Simulation summary

Formula; Space group; System; Method; Workfunction [eV]
CaPrGe3; Cmcm; (131) surface; r2SCAN; 3.64
LuZr2NiPt2Sn2Bi(100); C2221, no. 20; no spin; r2SCAN; 3.60